First-principles data

[HISS+SOC] Ag1 La1 O1 Se1(100) slab (space group P4/nmm), 10.2 Å film: IP = 4.29 eV
[rVV10] Br1 Rh1 Te1 (space group C2/m), atomically thin sheet, 2 layers: IP = 5.31 eV